Computed values

formula & case & theory & remark & ΔH$_{f}$ [eV/atom] \\
\hline
In3Sb3SeS5Te3 & sheet & PBE+D3 & doubtful: it includes the strain energy of another functional's geometry & -0.34 \\